Computed values

IrAl5 (I4/mcm, No. 140), point defect Al_i⁰, supercell of 24 atoms | r2SCAN | largest displacement magnitude among host-lattice atoms 0.222 Å
Te (tellurium) (P212121, No. 19), point defect Sb_Te (site 2 of 4), 1/32 substitution | optPBE-vdW (remark: doubtful: it includes the strain energy of another functional's geometry) | substitution energy 0.38 eV
zincblende Si0.5Ge0.5, point defect Rh_Si, 1/16 substitution | HSE06 | theoretical widest DOS gap near the Fermi level EF 0.688 eV | theoretical E_gap (HOMO-LUMO) 0.000 eV [expt.: Si0.5Ge0.5 (alloy, amorphous): optical gap 1.45 eV (film, hydrogenated a-Si,Ge:H, about 50 at.% Ge, glow discharge, Tauc plot)]
galena (lead sulphide) (Fm-3m, No. 225), point defect Sb_S, 25% Sb-doped | rVV10 | theoretical E_gap (HOMO-LUMO) 0.000 eV
Fe3Co4Ge2 (P-3m1, No. 164), (0001) facet, thickness t = 7.4 Å | r2SCAN | net spin moment 1.59 Bohr magnetons per atom
LuBiO4 (P2/c, No. 13), (010) facet, thickness t = 10.8 Å | HISS (remark: doubtful: the cells may differ in a second way, such as a distortion that only some of them made, so their differences needn't come from the stated change) | ionization potential (IP) 8.84 eV
LiO2Cl (P42/ncm, No. 138), two-dimensional (2D) nanosheet, 2 monolayers | HSE12s | ionization potential (IP) 6.01 eV
SrCoGe2O6 (C2/c, No. 15), (001) facet, thickness t = 7.9 Å | r2SCAN | surface energy per unit area 0.92 J m-2
PbHgZn2Te4 (Pmm2, No. 25), point defect Te_i⁰, 32-atom supercell, referenced to the pure elements | PBEsol (remark: doubtful: a reported test of magnetic order or of stability may not show what is said of it) | formation energy E_f 0.45 eV
Ba2SrCr2O8 (R3m), neutral O vacancy (site 4 of 4), 26-atom cell | HSE06 | DOS near EF (about ±0.4 eV) 0.000 states/eV per atom | net spin magnetic moment per cell 6 Bohr magnetons | maximum spin magnetic moment on a single atom 2.202 Bohr magnetons
ordered PbS0.125Te0.875 (P-1, No. 2) | HISS | theoretical widest DOS gap near the Fermi level EF 1.142 eV | theoretical E_gap (HOMO-LUMO) 1.142 eV
Au2CuSn3 (P312, No. 149), point defect v_Cu⁰, 36-atom supercell, referenced to the pure elements | r²SCAN+SOC (remark: doubtful: it includes the strain energy of another functional's geometry) | formation energy E_f 0.22 eV
Pb4Sn3Se2Te5 (Cm, No. 8) | r²SCAN+rVV10 | theoretical widest DOS gap near the Fermi level EF 0.394 eV | theoretical E_gap (HOMO-LUMO) 0.394 eV
Cd2HfSnO6 (R3, No. 146), point defect v_O⁰ (site 2 of 2), supercell of 30 atoms | r2SCAN (remark: doubtful: the cells may differ in a second way, such as a distortion that only some of them made, so their differences needn't come from the stated change) | mean outward relaxation of the nearest neighbours around the defect -0.134 Å | largest displacement magnitude among host-lattice atoms 0.750 Å
BaCaCuBiO5 (P4mm, No. 99), point defect Ca_Ba⁰, 36-atom supercell, referenced to the pure elements | r²SCAN+rVV10 | formation energy E_f 0.36 eV
Nb2O2F3 (C2/c, No. 15), (001) facet, thickness t = 8.1 Å | SOGGA (remark: doubtful: it includes the strain energy of another functional's geometry) | surface energy per unit area 1.02 J m-2
La2Pd4Zn3Hg (C222, No. 21) | r²SCAN+SOC (remark: doubtful: it includes the strain energy of another functional's geometry) | formation energy from the elements -0.64 eV atom⁻¹
Sc2CoGa (Fm-3m, No. 225), (110) facet, thickness t = 6.8 Å | r2SCAN (remark: not the ground state; doubtful) | E_vac − EF 3.91 eV
Sr4Zn (Pm-3m), Al substituting for Zn, 1 in 8 | r²SCAN+SOC | DOS near EF (about ±0.4 eV) 1.254 states/eV per atom
ordered Hf0.8Ti0.2C (I4/m, No. 87) | optPBE-vdW | DOS near EF (about ±0.4 eV) 0.141 states/eV per atom
La2Sb (P4/nmm, No. 129), (001) facet, thickness t = 9.0 Å | PBEsol | surface energy per unit area 0.76 J m-2
TlSnBr3 (Cmcm, No. 63), point defect Cl_Br (4-fold site), 1/18 substitution | HSE06 (remark: doubtful: it includes the strain energy of another functional's geometry) | substitution energy -0.28 eV
Sn2GeS3Se3 (P3m1, No. 156), point defect Ge_Sn⁰ (site 2 of 2), supercell of 36 atoms | r²SCAN+D3(BJ) | mean outward relaxation of the nearest neighbours around the defect -0.103 Å | largest displacement magnitude among host-lattice atoms 0.116 Å
BiSbSe3, two-dimensional (2D) nanosheet | r2SCAN (remark: doubtful) | directionally averaged hole effective mass (harmonic mean) 0.891 mₑ
Sr2ZnO2I2 (I4/mmm) | HSE06+D3 | average volume per atom 24.0 Å³/atom
BaCa3Ir (R-3m), Sr substituting for Ba, 1 in 7 | r2SCAN | substitution energy -0.01 eV
Sc4Ir2In (R-3m, No. 166), point defect v_Sc⁰ (10-fold site), 49-atom supercell, referenced to the pure elements | HSE06 (remark: doubtful: it includes the strain energy of another functional's geometry) | formation energy E_f 2.44 eV
LaCuPdSb2 (P4/nmm, No. 129), point defect B_i⁰, 40-atom supercell, referenced to the pure elements | PET-MAD-S 1.6 (machine-learned potential) | formation energy E_f 2.06 eV
Ga5AlP5As (P3m1, No. 156), point defect v_Ga⁰ (site 1 of 5), supercell of 48 atoms | PBEsol+SOC | maximum spin magnetic moment on a single atom 0.208 Bohr magnetons | maximum magnitude of the site-projected orbital moment 0.004 Bohr magnetons
TaMoSe4 (Pmma), P substituting for Se (next to 2 Mo and 1 Ta), 1 in 16 | r²SCAN+D3(BJ) | lattice constant a 12.83 Å | lattice parameter b 3.374 Å | unit cell dimension c 5.866 Å | ⟨d⟩ from the doped site to its 3 NNs 2.396 Å | ΔV/V (per-atom volumes) -0.792 %
Sr2PbSnO6 (P21/c, No. 14), point defect v_Sn⁰, supercell of 40 atoms | r2SCAN | theoretical widest DOS gap near the Fermi level EF 1.212 eV | theoretical E_gap (HOMO-LUMO) 0.000 eV
Mg2HgSe3 (Cc, No. 9) | r2SCAN | average volume per atom 27.2 Å³/atom